Simulation summary

1. Bi₃SbTe₆, nanosheet: LAK (remark: doubtful) valence band maximum below the vacuum level 5.29 eV
2. Mg₂H₂O₃, nanosheet: DFT-PBE valence band maximum below the vacuum level 3.84 eV
3. Sc₂Se₂Te, nanosheet, same cell size and shape as Ga₂Se₂Te: RPBE valence band maximum below the vacuum level 5.26 eV
4. SbVC2, sheet, +2.4% biaxial strain in its plane: DFT-r2SCAN (remark: doubtful) valence band maximum below the vacuum level 5.85 eV
5. WMo3O12, sheet: DFT-HSE06 (remark: doubtful) valence band maximum below the vacuum level 9.14 eV
6. ZrTi₂SnS₈, nanosheet, both in-plane lattice constants changed by +1%: PW91 valence band maximum below the vacuum level 6.26 eV
7. GaSe, nanosheet, uniaxially strained in-plane by +1.5%, normal to a shortest lattice vector: PBE+SOC valence band maximum below the vacuum level 5.77 eV
8. InSe, nanosheet: HSE06@PBE valence band maximum below the vacuum level 6.43 eV
9. Pt₂SSe₃, nanosheet, both in-plane lattice constants changed by +2%: DFT-r2SCAN (remark: doubtful) valence band maximum below the vacuum level 5.88 eV
10. HfNCl, nanosheet: revPBE valence band maximum below the vacuum level 6.72 eV
11. Sb₆SSe₄Te₄, nanosheet: LAK (remark: doubtful) valence band maximum below the vacuum level 5.34 eV
12. NbOI₂, nanosheet: DFT-PBEsol valence band maximum below the vacuum level 5.23 eV
13. WSeTe, nanosheet, both in-plane lattice constants changed by -2.4%: WC valence band maximum below the vacuum level 4.69 eV
14. BiSbTe₃, nanosheet, both in-plane lattice constants changed by +1.5%: DFT (LDA) valence band maximum below the vacuum level 5.36 eV
15. ScSbSeTe₂, nanosheet: DFT (LDA) (remark: doubtful) valence band maximum below the vacuum level 5.81 eV
16. In₃GaSe₃S, nanosheet, both in-plane lattice constants changed by -2.4%: revPBE+D3(BJ) valence band maximum below the vacuum level 5.75 eV